Calculated properties

According to r²SCAN on r²SCAN+rVV10 geometries, a surface Hf atom (bonded to 6 O, and to Cl of the adsorbate; 2.0 Å below the adsorbate-free surface's top heavy atom) beside intact adsorbed HfCl4 on hydroxylated m-HfO₂(-111) with 2.3 terminal OH, 2.3 bridging OH and 2.3 H₂O per nm² (surface concentration Γ = 0.76 nm⁻²) (remark: a bond of the surface opens) has a Bader charge of Hf (ground state) of 2.65 e and a Bader charge of Hf (with the core hole, counting its charge) of 2.78 e.